formula & space group & method & result \\
\hline
CuInZr & F$\bar{4}$3m & DFT (r2SCAN) & number of electrons in occupied 4d states per Zr atom 3.1; Zr 4d-band center vs. E$_F$ (occupied states) -1.80 eV; number of electrons in occupied 3d states per Cu atom 9.6; Cu 3d-band center vs. E$_F$ (occupied states) -3.59 eV; number of electrons in occupied 5s states per In atom 1.2; In 5s-band center vs. E$_F$ (occupied states) -5.78 eV \\
Co$_6$P$_4$Y & P$\bar{6}$m2 & DFT (r2SCAN) & DOS at E$_F$ 0.31 per eV per atom \\
Cs$_2$MgO$_{12}$U$_3$ & R$\bar{3}$m & DFT (r2SCAN) & N_6d(E$_F$) of U in states/(eV·U atom) 0.014; N_5f(E$_F$) of U in states/(eV·U atom) 0.41; N_2p(E$_F$) of O in states/(eV·O atom) 0.64 \\
Cu$_2$GaS$_4$Zn & I$\bar{4}$2m & DFT (r2SCAN) & principal component of the electric field gradient at the sulfur site 5.33 ×10²¹ V/m²; S quadrupolar asymmetry parameter η$_Q$ 0.16; S quadrupolar coupling constant C$_Q$ (absolute value) 8.94 MHz; highest-frequency S NQR line 4.49 MHz \\